{"compound": "scheelite-type PbMoO4", "method": "r2SCAN meta-GGA", "density [g/cm³]": 6.79, "energy above competing phases [meV/atom]": -87, "cohesive energy [eV/atom]": 5.28, "experiment": "density 6.8 g/cm³ (wulfenite, specific gravity)"}
{"compound": "CaMn2N2", "space_group": "P-3m1, #164", "method": "r2SCAN+rVV10", "magnetic moment [μB per atom]": 0.0}
{"compound": "NaLiRe2N4", "space_group": "P-3m1", "system": "temperature: 300", "method": "Boltzmann equation in PET-MAD (on a structure that the potential relaxed and DFT didn't)", "free path beyond which half of the heat is carried at 300 K by the Boltzmann equation in a learned potential [nm]": 60.8}
{"compound": "AgScSe2", "space_group": "R-3m, #166", "method": "r2SCAN meta-GGA", "electronic permittivity": 9.35}
{"compound": "LaIr3Zn2", "space_group": "P6/mmm", "method": "r2SCAN meta-GGA", "formation energy [eV per atom]": -0.5}
{"compound": "BaPb2S3", "space_group": "Pmmn, #59", "method": "r2SCAN+rVV10", "computed band gap [eV]": 1.9}
{"compound": "SrTh2N2F4", "space_group": "P4/nmm, #129", "method": "r2SCAN meta-GGA", "volume [Å³ per atom]": 16}
{"compound": "Rb2GaAlF6", "space_group": "Fm-3m", "method": "r2SCAN meta-GGA", "volume [Å³ per atom]": 16}